DFT results

With r²SCAN+rVV10, we obtain for tetrakis(dimethylamido)hafnium adsorbed on a full inhibitor layer of 1,3-dimethylimidazol-2-ylidene (bound by IMe + H* → C5H9N2*; 0.8 per nm²) on non-crystalline HfO2 with 6.7 surface OH groups per square nanometer (1.19 nm² cell) (remark: not checked against measurements; crowded by its periodic images; one patch of a glass that a learned potential made) a molecular adsorption energy (negative if bound) of -2.17 eV.
With DD-PBE0, we obtain for F occupying the oxygen site in amorphous 10:1:1 In-Ga-Zn oxide (at an O site originally bonded to Ga at 1.86 Å, Ga at 1.87 Å, Zn at 1.97 Å, Fermi level at the conduction band minimum, against ½F2 and ½O2) (remark: a learned potential made the glass; not checked against measurements; one site in one model) a formation energy (charge +1) of -1.14 eV.
With transition-state theory on ωB97M-V//r²SCAN+rVV10, we obtain for the reaction HfCp(NMe2)3 → Hf(C5H5)(NMe2)2* + NMe2* (opening one of the surface's Si-O bonds; HfCp(NMe2)3 = (cyclopentadienyl)tris(dimethylamido)hafnium) on dried amorphous SiO2 with 1.4 × 10¹⁴ free OH/cm² and strained, exposed surface Si (1.45 nm² cell, gas at 10 Pa) (remark: r2SCAN+rVV10 missed its lab check on sticking probabilities; a lower path may exist; an unconfirmed saddle; one patch of a glass that a learned potential made; the slab has a lower form; with estimated vibrations) a log10 of the reverse rate constant in s⁻¹ (250 °C) of -1.1 and a log10 of the reaction probability per collision (250 °C) of 0.0.
With harmonic transition-state theory on r²SCAN+rVV10//rev-vdW-DF2, we obtain for the reaction CH2NH* → CHNH* + H* on Ni(111) (remark: the same calculation in rev-vdW-DF2 missed its lab check on barriers) a log10 of the forward rate constant in s⁻¹ (200 °C) of 10.9, a log10 of the forward rate constant in s⁻¹ (300 °C) of 11.3, a log10 of the forward rate constant in s⁻¹ (400 °C) of 11.6, a log10 of the backward rate constant in s⁻¹ (300 °C, per site at unit coverages) of 7.8 and a log10 of the reaction probability per collision from the gas (300 °C) of 0.0.
Calculations on (La, Ta):Hf0.5Zr0.5O2, antipolar orthorhombic Pbca, La/(all cations) = 3.12%, Ta/(all cations) = 3.12% (stress-free, one quasi-random Hf15Zr15LaTaO64 cell) with DFT (LDA) (remark: not checked against measurements) yield an energy relative to the polar Pca21 phase of -16.7 meV per formula unit.
With DFT (r2SCAN), we obtain for an O atom (bonded to 1 In, 1 Ga and 1 Zn at 1.83 to 2.08 Å) in a-InGaZnO4 cooled at a rate of 270 × 10¹² K/s (defect-free, quenched sample 1) (remark: such values missed their lab check; a learned potential made the glass) a quadrupole coupling C_Q of ¹⁷O of 4.79 MHz and a field-gradient asymmetry η of 0.47.
With r²SCAN on r²SCAN+rVV10 geometries, we obtain for a free-standing (110) film of 6 cation layers cut from tetragonal (P42/nmc) ZrO2 (indexed on a 3.6 × 3.6 × 5.2 Å cell, with 2 HCl taken up on each face per 26 Å² cell) (remark: not checked against measurements; it may have no barrier to the lower form; only metastable) a surface energy (mean of both faces, relative to the crystal and free HCl at 0 K) of 0.0 J/m2, an energy relative to the bulk monoclinic (P21/c) phase and free HCl at 0 K of 81.4 meV per cation and an energy change from the bare film (per HCl taken up, negative if favorable) of -1.542 eV.
With DD-RSH-CAM, we obtain for Hf_Pb in macedonite (PbTiO3) an emission width at 300 K (hole capture at charge +1) of 0.72 eV.
With r²SCAN+rVV10//rev-vdW-DF2, we obtain for the molybdenum film growth reaction Mo(CH2CHCH2)4(g) + 12 H2O(g) → Mo(s) + 12 CO(g) + 22 H2(g) (remark: this method missed its lab check, putting depositions too far uphill) an electronic reaction energy of 22.00 eV, a reaction free energy with each gas at 1 bar (200 °C) of 4.03 eV, a reaction free energy with each gas at 1 bar (300 °C) of 1.26 eV and a reaction free energy with each gas at 1 bar (400 °C) of -1.56 eV.
Calculations on BuPO3H2 adsorbed on bare W(110) (coverage 0.67 per nm², intact) with vdW-DF2 (remark: at best metastable, as a reacted form is lower in r2SCAN+rVV10) yield a shortest bond from adsorbate O to surface W of 2.36 Å.
With optB88-vdW//r²SCAN+rVV10, we obtain for the reaction C3H7ClSi* → C3H7* + ClSi* at a full inhibitor layer of trichloro(propyl)silane (bound by Si(nPr)Cl3 → SiC3H7Cl* + 2 Cl*; 1.3 per nm²) on Ru(0001) (clean surface) (1.57 nm² cell) (remark: r2SCAN+rVV10 missed its lab check on layers' densities and losses; the products may lie far above their lowest places) a reaction energy (to the adsorbed products) of 0.35 eV.
With ωB97M-V/SMD//B3LYP-D4 with no outer waters, we obtain for C5H7O2⁻(aq) (singlet; ligand, in any protonation state: acetylacetonate) a HOMO energy of -7.917 eV, a LUMO energy (may be a diffuse state) of 1.159 eV, a continuum solvation energy of -252.1 kJ/mol and a dipole moment (about the center of mass) of 3.38 D.
With DD-r²SCAN + one-dimensional multiphonon theory with HSE06 coupling, we obtain for Pt_Ga in zinc-blende GaAs (net spin 0 μB at charge -1 and 1 μB at charge -2) (remark: the spin is unsure; a lower electronic state was found; the carrier changes its orbital on the way; such values missed their lab check badly, and real capture can be far faster) a direct multiphonon capture cross-section at 300 K (electron capture at charge -1) of 1.7e-17 cm².
With CCSD(T)//PBE0-D3(BJ), we obtain for the gas-phase reaction Zr(OEt)4 + H2O → Zr(OH)(OEt)3 + EtOH (remark: not checked against measurements) a reaction enthalpy at 298 K of 15.2 kJ/mol.
With DFT (r2SCAN), we obtain for N_Si in beta-Si3N4 (charge -1) (remark: such values missed their lab check) an initial-state N 1s binding-energy shift from the perfect crystal (one atom 0.6 Å from the defect's centre) of 3.71 eV, an initial-state N 1s binding-energy shift from the perfect crystal (one atom 1.4 Å from the defect's centre, the lower in value of 2 sorts there) of 1.58 eV, an initial-state N 1s binding-energy shift from the perfect crystal (one atom 1.4 Å from the defect's centre, the higher in value of 2 sorts there) of 2.02 eV, an initial-state N 1s binding-energy shift from the perfect crystal (one atom 2.0 Å from the defect's centre) of -2.38 eV, an initial-state N 1s binding-energy shift from the perfect crystal (one atom 2.4 Å from the defect's centre) of -2.76 eV and an initial-state N 1s binding-energy shift from the perfect crystal (one atom 3.0 Å from the defect's centre) of -0.54 eV.
Calculations on the reaction Cl* + H* → HCl(g) (recombinative desorption) at neighbouring atoms of two dimers in one row (Si-Cl and Si-H) on otherwise H-covered Si(001)-2×1, calculated in a cell of four dimers (1.18 nm² cell) with r²SCAN+rVV10 (remark: this method missed its lab check on barriers; a lower path may exist; the saddle may be that of another motion) yield an activation barrier of 3.13 eV, a reverse barrier (from the adsorbed products) of 0.02 eV and an overall barrier (largest rise from any state to a later one, desorption included) of 3.16 eV.